DFT results

At the BEEF-vdW level, the (010) surface plane of β-sodium metagallate (10.8 Å thin film) (remark: doubtful: it includes the strain energy of another functional's geometry) shows a surface energy of 1.1 J m-2.
According to r2SCAN+D4, the (10-10) surface plane of hexagonal cesium magnesium triiodide (P63/mmc) (7.0 Å thin film) has an ionisation energy of 5.6 eV.
According to DFT-r2SCAN, Re substituting for Cu in CuBC4N4 (P-43m) (1 in 4) has a ΔE_sub of 3.9 eV.
According to DFT-PBEsol, a two-dimensional crystal of titanium disulphide has a lattice parameter a of 3.350 Å and a distance between the outermost atomic planes of 2.849 Å.
According to HSE12s, the point defect Se_N in delta′-niobium(III) nitride (P63/mmc) (1 in every 18 substituted) has an electronic density of states near the Fermi level (within about 0.4 eV) of 0.144 states/eV per atom.
At the M06-2X level, cubic Mg3CdS4 (P-43m) shows a theoretical max. energy gap near EF of 5.952 eV and a theoretical HOMO-LUMO energy gap ΔEHL of 5.952 eV.
At the HISS level, the (11-20) surface of KIrF6 (R-3m) (3.8 Å film) shows an electron affinity (EA) of 6.3 eV.
According to DFT (LDA), Mn3FeAu8Zn4 (Pm-3m) (remark: doubtful: it includes the strain energy of another functional's geometry) has a ΔEf of 0.0 eV/atom.
According to MS-PBEl, tetragonal GaSiTe4 (I-4) has an electronic density of states near the Fermi level (within about 0.4 eV) of 0.618 states/eV per atom.
At the DFT-PBEsol level, the point defect Cd_In (site 3 of 3) in tetragonal NiIn6 (P4/mmm) (1 in every 24 substituted) (remark: doubtful: the cells may differ in a second way, such as a distortion that only some of them made, so their differences needn't come from the stated change) shows a ΔE_sub of 0.1 eV.
According to SevenNet-l3i5 (machine-learned potential), the neutral point defect v_O (site 4 of 5) in monoclinic Sn3GeO5 (P21) (relative to the pure elements, supercell of 36 atoms) has a formation enthalpy of 3.1 eV.
According to DFT-HSE06, the neutral point defect v_Ti (4-fold site) in triclinic Ti5Ni4P4 (P-1) (26-atom supercell) has an electronic density of states near the Fermi level (within about 0.4 eV) of 0.519 states/eV per atom.
According to DFT-HSE06, the (110) surface plane of orthorhombic Sr2Ni3 (Cmce) (4.5 Å thin film) has an E_vac − EF of 1.9 eV.
According to PBEsol+U, the (010) surface of K2AuCoO4 (Amm2) (11.1 Å film) (remark: doubtful: it includes the strain energy of another functional's geometry) has a surface energy of -0.3 J m-2.
At the SevenNet-l3i5 (machine-learned potential) level, tetragonal Ba4SnF10 (I4/m) shows a C44 of 20.22 GPa, a Poisson's ratio (Hill) of 0.336, a longitudinal sound speed in the polycrystalline material of 4.293 km/s, a shear sound speed (polycrystalline) of 2.135 km/s and a Debye characteristic temperature from elastic data of 263.4 K.
According to DFT (LDA), Ag substituting for Cu in Ba2IrCuO6 (Fm-3m) (1 in 4) has an electronic density of states near the Fermi level (within about 0.4 eV) of 0.703 states/eV per atom, a near-EF spin polarization of 7.83 %, a net spin magnetisation per cell of 11.3 Bohr magnetons and a highest spin moment of any atom of 1.093 Bohr magnetons.
At the SG4 level, monoclinic V5GaGe2 (C2/c) shows an electronic density of states near the Fermi level (within about 0.4 eV) of 0.846 states/eV per atom.
According to DFT-r2SCAN, monoclinic La4Co2Zn3 (P2/m) has a mean Zn–neighbor distance (2 nearest neighbors) of 2.852 Å.
At the BLYP level, the (001) surface of TaTi2O6 (P42/mnm) (8.9 Å film) shows a magnetic moment of 0.1 μB/atom.
According to HISS, the (11-20) surface plane of trigonal NaFeO6I (P312) (10.0 Å thin film) has a highest spin moment of any atom of 3.500 Bohr magnetons.
At the DFT-HSE06 level, the neutral point defect v_Pt in triclinic Mg5Pt4Zn4 (P-1) (26-atom supercell) shows an electronic density of states near the Fermi level (within about 0.4 eV) of 0.234 states/eV per atom.
At the r2SCAN+SOC level, tetragonal Ti5ZnSb2 (I4/mcm) (remark: doubtful: it includes the strain energy of another functional's geometry) shows a ΔEf of -0.5 eV/atom.
At the SevenNet-0 (machine-learned potential) level, the point defect F_O (next to 2 Te) in tetragonal rubidium tellurate (I4/mmm) (1 in every 20 substituted) shows a ΔE_sub of -1.9 eV.
At the DFT-HSE06 level, monoclinic WMo3P6Sb2 (Cm) shows a ΔEf of -0.4 eV/atom.
At the DFT-PBEsol level, Zr3PtNi2Zn3 (P-62m) shows a frequency of the lowest Γ-point optical mode (negative values denote imaginary frequencies) of 101.6 cm^-1.
According to rMS-RPBEl, the point defect Pb_Si in hexagonal Sc5Si3 (P63/mcm) (1 in every 12 substituted) (remark: doubtful: it includes the strain energy of another functional's geometry) has a ΔE_sub of 0.8 eV.
At the PET-MAD-S 1.6 (machine-learned potential) level, monoclinic IrRhAl6 (C2/m) shows a ΔEf of -0.7 eV/atom.
According to DFT-HSE06, the point defect Ga_Si in tetragonal CoPdSi (P4/nmm) (1 in every 8 substituted) (remark: doubtful) has a near-EF spin polarization of -32.51 % and a net spin magnetisation per cell of 8.36 Bohr magnetons.
According to r2SCAN+D3(BJ), the (110) surface plane of monoclinic PtPdTe4 (C2/m) (11.9 Å thin film) has an E_vac − EF of 4.8 eV.
At the DFT-HSE06 level, the neutral point defect C_i in cubic Sc2AgGa (Fm-3m) (relative to the pure elements, supercell of 32 atoms) (remark: doubtful: it includes the strain energy of another functional's geometry) shows a formation enthalpy of 0.5 eV.
At the SCAN+rVV10 level, a (11-20)-oriented slab of KZnP (thickness ≈ 10 Å, indices referred to the ordered cell) shows an electron affinity (EA) of 2.4 eV.
According to PET-OMat-S (machine-learned potential), Rb2SrSn2Se4 (C2/m) has a bulk elastic modulus of 18 GPa.